{"compound": "rhombohedral Zn2Fe3CrO8", "space_group": "R-3m", "method": "r2SCAN+U", "formation energy from the elements [eV atom⁻¹]": -1.84}
{"compound": "orthorhombic Sc5Si2S2", "space_group": "Cmce", "method": "r²SCAN", "formation energy from the elements [eV atom⁻¹]": -1.33}
{"compound": "WO2F", "space_group": "C2/c", "method": "r2SCAN+U", "remark": "without scattering by spins", "r2SCAN+U phonon thermal conductivity in the a direction at 300 K from Boltzmann transport theory [W/mK]": 11.02, "r2SCAN+U phonon thermal conductivity in the b direction at 300 K from the Boltzmann transport equation [W/mK]": 12.34, "c-axis lattice thermal conductivity at 300 K from the Boltzmann transport equation with r2SCAN+U [W/mK]": 12.75, "lattice thermal conductivity along the most conductive direction at 300 K (BTE, r2SCAN+U) [W/mK]": 12.75, "average κ_L at 300 K without isotope scattering (r2SCAN+U, phonon BTE) [W/mK]": 11.81}
{"compound": "trigonal LaScTeO6", "space_group": "P312", "system": "temperature: 300, grain: 20", "method": "Boltzmann equation in r2SCAN", "average κ_L at 300 K (BTE, r2SCAN) [W/mK]": 6.33, "κ_lat along the lowest-conductivity axis (T = 300 K, BTE, r²SCAN) [W/mK]": 5.77, "lattice thermal conductivity anisotropy ratio κ_max/κ_min at 300 K (BTE, r2SCAN)": 1.15, "r2SCAN Boltzmann-equation mean phonon linewidth relative to frequency at 300 K [%]": 1.30, "Wigner coherence term as a fraction of the total lattice thermal conductivity at 300 K (r2SCAN, Boltzmann transport) [%]": 2.93, "isotropically averaged lattice contribution to the thermal conductivity for a crystallite size of 20 nm at 300 K (DFT, r2SCAN) [W/mK]": 2.92}
{"compound": "tetragonal ordered Cd0.2Zn0.8O", "space_group": "I-4m2", "method": "HSE06", "calculated energy gap [eV]": 1.90}
{"compound": "tetragonal CuIn3Sb2Te2", "space_group": "P-4m2", "method": "Boltzmann equation in r2SCAN", "remark": "without scattering by electrons", "lattice thermal conductivity anisotropy ratio κ_max/κ_min at 300 K (BTE, r2SCAN)": 1.32, "κ_lat along the lowest-conductivity axis (T = 300 K, BTE, r²SCAN) [W/mK]": 5.59, "κ_l,avg at T = 300 K (r²SCAN) [W/mK]": 6.79}
{"compound": "monoclinic NdBr2Cl", "space_group": "Pm", "method": "derived from HSE06, and from the Bethe-Salpeter equation (on r2SCAN's bands, from G0W0's gap), with any spin-orbit correction", "first bright exciton energy with spin-orbit correction [eV]": 5.42}
{"compound": "monoclinic ZrVO4", "space_group": "P2/c", "method": "Boltzmann equation in r2SCAN+U", "remark": "without scattering by spins", "r2SCAN+U anisotropy ratio (max/min) of the lattice thermal conductivity at 300 K": 1.74, "lattice thermal conductivity along the least conductive direction at 300 K (r2SCAN+U) [W/mK]": 6.12, "κ_l,avg (300 K, phonon BTE, r2SCAN+U) [W/mK]": 8.71}
{"compound": "half-Heusler ThRhSb", "method": "HSE06", "calculated energy gap [eV]": 1.19}
{"compound": "tetragonal ordered TiGa0.5Al0.5", "space_group": "P4/mmm", "method": "r²SCAN", "volume [A^3/atom]": 15.7}
{"compound": "orthorhombic Ag2HgGeSeS3", "space_group": "Pmn2_1", "system": "(120) surface plane", "method": "r²SCAN", "remark": "perhaps lowered by a distortion", "specific surface energy [J/m^2]": 0.18}
{"compound": "orthorhombic ZnAlON", "space_group": "Pmc2_1", "method": "r2SCAN+rVV10", "calculated density [g cm⁻³]": 4.64, "energy above the lowest-energy combination of other phases [meV per atom]": -3, "cohesive energy [eV atom⁻¹]": 5.00}
{"compound": "tetragonal BeSnP2", "space_group": "I-42d", "method": "r2SCAN+rVV10", "magnetic moment per atom [μB per atom]": 0.00}
{"compound": "1T-GeS2", "space_group": "P-3m1", "method": "r2SCAN+rVV10", "r2SCAN phonon thermal conductivity in the a direction at 300 K from Boltzmann transport theory [W/mK]": 12.12, "lattice contribution to the thermal conductivity along b at 300 K (Boltzmann transport, r2SCAN meta-GGA) [W/mK]": 12.12, "lattice thermal conductivity κ_L in the c direction at 300 K from the phonon BTE with the r2SCAN functional [W/mK]": 2.10, "phonon mean free path at 50% cumulative lattice thermal conductivity at 300 K (BTE, r2SCAN) [nm]": 31.2, "isotopically pure average lattice thermal conductivity at 300 K (r2SCAN, BTE) [W/mK]": 8.90, "Γ_4ph/Γ_total of heat-carrying phonons at 300 K (r2SCAN, BTE) [%]": 3.7}
{"compound": "orthorhombic iridium tetrafluoride (IrF4)", "space_group": "Fdd2", "method": "r²SCAN", "remark": "without scattering by spins", "r2SCAN phonon thermal conductivity in the a direction at 300 K from Boltzmann transport theory [W/mK]": 5.11, "lattice contribution to the thermal conductivity along b at 300 K (Boltzmann transport, r2SCAN meta-GGA) [W/mK]": 5.94, "lattice thermal conductivity κ_L in the c direction at 300 K from the phonon BTE with the r2SCAN functional [W/mK]": 2.53, "isotopically pure average lattice thermal conductivity at 300 K (r2SCAN, BTE) [W/mK]": 4.53, "maximum directional lattice thermal conductivity at 300 K from the Boltzmann transport equation with r2SCAN [W/mK]": 5.94}
{"compound": "Ta2Co", "space_group": "I4/mcm", "method": "r²SCAN", "K_0 [GPa]": 237}
{"compound": "monoclinic SrSnI4", "space_group": "C2/m", "system": "(100) surface plane", "method": "r²SCAN", "E_vac − E_VBM [eV]": 6.26}
{"compound": "orthorhombic SrZn2O3", "space_group": "Cmc2_1", "method": "r2SCAN0", "ε(0)": 8.8}
{"compound": "AgZnGaS3", "space_group": "Cm", "method": "AMSET without the carriers' screening of phonons (r2SCAN's bands fitted to HSE06's, with spin-orbit coupling)", "relative contribution of polar optical phonons to hole scattering in the pure crystal at 600 K [%]": 93, "ratio of the maximum p-type power factor along the best axis to the worst-axis power factor at the same carrier concentration (AMSET, 600 K)": 73.0, "(S²σ)_max for hole doping along the highest-PF axis (AMSET, T = 600 K) [μW/(cm K²)]": 18.9, "AMSET electrical conductivity at 600 K for a hole concentration of 10¹⁹ cm⁻³ [S/cm]": 9, "AMSET-calculated mobility at 600 K for a hole concentration of 10¹⁹ cm⁻³ [cm²/Vs]": 6}
{"compound": "hexagonal SrP", "space_group": "P-62m", "method": "r²SCAN", "formation energy from the elements [eV atom⁻¹]": -1.25}
{"compound": "Y3AlSe6", "space_group": "Cmc21", "method": "Boltzmann equation in r2SCAN", "Wigner coherence term as a fraction of the total lattice thermal conductivity at 300 K (r2SCAN, Boltzmann transport) [%]": 10.00, "lattice thermal conductivity anisotropy ratio κ_max/κ_min at 300 K (BTE, r2SCAN)": 1.49, "κ_lat along the lowest-conductivity axis (T = 300 K, BTE, r²SCAN) [W/mK]": 1.65, "r2SCAN Boltzmann-equation mean phonon linewidth relative to frequency at 300 K [%]": 1.40, "κ_l,avg at T = 300 K (r²SCAN) [W/mK]": 2.1}
{"compound": "orthorhombic Ca3Ga4O9", "space_group": "Cmm2", "method": "HSE06", "calculated E_g^dir [eV]": 4.44, "bandgap calculated with spin–orbit coupling (SOC) [eV]": 4.44, "calculated density [g cm⁻³]": 4.20, "energy above the lowest-energy combination of other phases [meV per atom]": -2}
{"compound": "cubic ordered In0.125Ga0.875Bi", "space_group": "F-43m", "method": "r2SCAN+rVV10", "formation energy from the elements [eV atom⁻¹]": 0.01}
{"compound": "MnCo", "space_group": "R-3m", "method": "r²SCAN", "K_0 [GPa]": 131}
{"compound": "monoclinic Tl4As2O7", "space_group": "C2/c", "method": "DD-r2SCANH with spin-orbit coupling", "calculated energy gap [eV]": 3.83}
{"compound": "tetragonal AgCu2SbS4", "space_group": "I-42m", "method": "r²SCAN", "remark": "without scattering by electrons", "r2SCAN phonon thermal conductivity in the a direction at 300 K from Boltzmann transport theory [W/mK]": 1.63, "lattice contribution to the thermal conductivity along b at 300 K (Boltzmann transport, r2SCAN meta-GGA) [W/mK]": 1.63, "lattice thermal conductivity κ_L in the c direction at 300 K from the phonon BTE with the r2SCAN functional [W/mK]": 1.30, "isotopically pure average lattice thermal conductivity at 300 K (r2SCAN, BTE) [W/mK]": 1.52, "maximum directional lattice thermal conductivity at 300 K from the Boltzmann transport equation with r2SCAN [W/mK]": 1.63}
{"compound": "Y2Pt8B", "space_group": "Amm2", "system": "(151) surface", "method": "r²SCAN", "specific surface energy [J/m^2]": 1.51}
{"compound": "tetragonal Sr2MgIrO6", "space_group": "I4/m", "method": "r²SCAN", "volume [A^3/atom]": 12.2}
{"compound": "I-copper tungsten selenide", "method": "GLLB-SC", "calculated GLLB-SC direct–fundamental gap difference [eV]": 0.23}
{"compound": "orthorhombic ordered Hf0.5Zr0.5Ir", "space_group": "Cmcm", "method": "r²SCAN", "volume [A^3/atom]": 18.1}
{"compound": "orthorhombic HoMnAl", "space_group": "Imma", "method": "r²SCAN", "remark": "4f moments left out", "magnetic moment per atom [μB per atom]": 0.00}
{"compound": "orthorhombic samarium(III) telluride (Sm2Te3)", "space_group": "Pnma", "method": "r²SCAN", "remark": "4f moments left out", "magnetic moment per atom [μB per atom]": 0.00}